Crystal & System & Theory & Remark & ²H quadrupole coupling C_Q (eQV_zz/h) [MHz] & Quadrupole asymmetry parameter η \\
\hline
amorphous InGaZnO4 with a low mass density of 4.75 g cm⁻³ & H atom (neighbours Ga at 1.53 Å (which has 3 O); nearest O at 2.73 and 2.89 Å; H at 2.00 Å) at an O vacancy holding two H (charge 0; as two H on metals; the missing O was bonded to 1 In, 1 Ga and 1 Zn; nearest metals Ga at 2.0 Å, Zn at 2.2 Å, In at 2.2 Å, Ga at 3.0 Å and Zn at 3.7 Å) & HSE06 on r2SCAN geometries & such values missed their lab check, which had only other elements; a learned potential made the glass & 0.083 & 0.02 \\